Calculated properties

Q: What does v2-sregTM give for MnRuRhSi in F-43m?
A: The density of states within about 0.4 eV of the Fermi energy is 0.497 states/eV per atom, the spin polarization near the Fermi level is 93.87 % and the maximum spin magnetic moment on a single atom is 3.326 μ_B.

Q: What does rMS-RPBEl give for Zr6RuIn in R-3, no. 148?
A: The density of states within about 0.4 eV of the Fermi energy is 0.970 states/eV per atom.

Task: estimate the DFT-HSE06 result for a Hf substitutional on Sr (14-fold site) in Sr3Pd in Cmcm, no. 63 (1 of 18 replaced).
Answer: density of states within about 0.4 eV of the Fermi energy 0.715 states/eV per atom

Q: What does r²SCAN-L give for a Cu substitutional on Pt in NbRuPt2 in P4/mmm, no. 123 (25% Cu doping)?
A: The density of states within about 0.4 eV of the Fermi energy is 0.465 states/eV per atom.

Task: estimate the DFT-HSE06 result for a Pb substitutional on Al in MnAl in P4/mmm, no. 123 (1 of 16 replaced).
Answer: density of states within about 0.4 eV of the Fermi energy 0.435 states/eV per atom, spin polarization near the Fermi level -48.24 %, net spin magnetic moment per cell 53.46 μ_B and maximum spin magnetic moment on a single atom 3.561 μ_B

Q: What does DFT-r2SCAN give for Sc2Rh4ZnAgB in I4mm, no. 107?
A: The density of states within about 0.4 eV of the Fermi energy is 0.223 states/eV per atom, the Voigt–Reuss–Hill shear modulus is 53.80 GPa, the Young's modulus (Voigt–Reuss–Hill average) is 145.8 GPa, the excess enthalpy over a mechanical mixture of I4/mmm Sc2Rh4Zn2B and I4/mmm Sc2Rh4Ag2B is -9.008 meV/atom, the isotropic Poisson ratio (VRH) is 0.355 and the longitudinal wave speed c_L in a polycrystal is 5.236 km s⁻¹.

Task: estimate the optB88-vdW result for a Pt substitutional on Au in LaAuZn2Ge in I4mm, no. 107 (1 of 5 replaced).
Answer: density of states within about 0.4 eV of the Fermi energy 0.398 states/eV per atom

Task: estimate the BEEF-vdW result for a La substitutional on Hf in CdI2-type HfTe2 (1 of 9 replaced).
Answer: density of states within about 0.4 eV of the Fermi energy 0.234 states/eV per atom